| Compound | Space group | Case | Theory | Remark | Result | observed |
|---|---|---|---|---|---|---|
| LiBiO3 | R-3c | - | mBJ | - | electron effective mass m* 0.67 mₑ | - |
| Ge2Si | Imm2 | at 4 GPa | GFN1-xTB (tight binding) | - | volume per atom 22.4 A^3/atom | - |
| SrZrO3 | Pm-3m | cell parameters taken from SrTiO3 | DFT (LDA) | - | mean nearest-neighbour distance 2.091 Å; mean bond length between the Zr site and its 6 nearest neighbours 1.931 Å | - |
| HfMo2ReS8 | P3m1 | [0001] axis strained uniaxially by -3% | DFT (LDA) | - | net magnetization 0.00 μ_B/atom | - |
| PbCd4S4Se | I-4m2 | biaxially strained by -3% in the (100) plane | SevenNet-l3i5+D3(BJ) (machine-learned potential) | - | E_strained − E_unstrained 8.513 meV per atom; average in-plane stress (tensile positive) -1.552 GPa | - |
| TaP | P-6m2 | cell parameters taken from MoP | DFT-PBEsol | - | (ρλ)_ab 47.06 10⁻¹⁶ Ω m²; product of resistivity and electron mean free path along the c direction 29.43 10⁻¹⁶ Ω m² | - |
| PbPdF4 | I4/mcm | - | DFT-PBE | - | calculated band gap E_g 0.92 eV | - |
| TaZrSi2O8 | Amm2 | under 1.5 GPa | DFT-PBEsol | - | lattice parameter a 3.651 Å; b-axis lattice constant 5.896 Å; unit-cell edge length c 12.01 Å; crystal density 5.864 g/cm3; mean nearest-neighbour distance 1.856 Å; mean bond length between the Ta site and its 4 nearest neighbours 1.922 Å | - |
| ordered In0.5Al0.5P0.5Sb0.5 | P3m1 | -2.4% biaxial strain parallel to (10-10), zero out-of-plane strain | DFT (LDA) | - | near-Fermi-level density of states (DOS, window half-width ≈ 0.2 eV) 0.096 states/eV per atom | - |
| B2 NiAl | - | [111] axis strained uniaxially by +2% | DFT-r2SCAN | - | frequency of the lowest Γ-point optical mode (negative values denote imaginary frequencies) 283.4 cm^-1 | - |
| C15 ZrW2 | - | - | DFT-PBEsol | - | lattice parameter a 7.577 Å; crystal density 14.02 g/cm3; mean nearest-neighbour distance 2.833 Å; shortest W nearest-neighbour distance 2.679 Å; d_max from W to its first coordination shell 2.679 Å | a = 7.613 Å (C15), density 14.31 g/cm³ (Cu2Mg type) |
| ordered In0.5Ga0.5AlO3 | Cm | biaxially strained by -3% in the (010) plane | DFT-PBEsol | - | volume per atom 10.5 A^3/atom | - |
| ErCr4Al8 | I4/mmm | - | DFT-PBE | - | lattice parameter a 8.909 Å; unit-cell edge length c 5.050 Å | a = 8.901, c = 5.123 Å (CeMn4Al8 type) |
| NbWSe4 | P-6m2 | - | r2SCAN+rVV10 | - | volume per atom 21.4 A^3/atom | - |
| Cd5Be3Te8 | Cm | - | PET-OMAD-S (machine-learned potential) | - | volume per atom 29.1 A^3/atom | - |
| SrMn2Si2O8 | P1 | - | DFT-r2SCAN | - | largest local magnetic moment (spin contribution) 3.730 μB | - |
| Sr2SnPbO6 | P4/mmm | - | DFT-PBE | doubtful | near-Fermi-level density of states (DOS, window half-width ≈ 0.2 eV) 0.043 states/eV per atom | - |
| Co2Ni5 | Immm | +2% uniaxial strain along [100] | MEAM (force field) | - | volume per atom 11.1 A^3/atom | - |
| anti-Ruddlesden–Popper Ca4As2O | I4/mmm | -1% uniaxial strain along [001] | DFT-PBE | - | calculated band gap E_g 1.10 eV | - |
| ordered In0.75Al0.25P0.75As0.25 | P3m1 | - | DFT (LDA) | doubtful: it includes the strain energy of another functional's geometry | formation energy -0.27 eV atom⁻¹ | - |
| Na4SiO4 | P-1 | - | DFT-PBE | - | calculated band gap E_g 3.20 eV | - |
| Ir2PtNiSi4 | Pm | - | SevenNet-0 (machine-learned potential) | - | arithmetic mean of the Voigt and Reuss shear moduli 41.54 GPa; Young's modulus E in the Hill approximation 114.8 GPa; Hill-averaged Poisson ratio 0.382; longitudinal wave velocity of the polycrystalline aggregate 4.418 km s⁻¹; transverse wave speed c_T in a polycrystalline solid 1.934 km s⁻¹; Debye temperature from elastic wave velocities 269.6 K | - |
| MgGeNBi | P3m1 | - | DFT-PBE | - | elastic stiffness constant C13 28.40 GPa; elastic stiffness constant C33 60.42 GPa; elastic stiffness constant C44 2.46 GPa; Hill-averaged Poisson ratio 0.386 | - |
| LiY3Pd2Cd2 | R-3m | - | DFT-PBEsol | - | near-Fermi-level density of states (DOS, window half-width ≈ 0.2 eV) 0.867 states/eV per atom | - |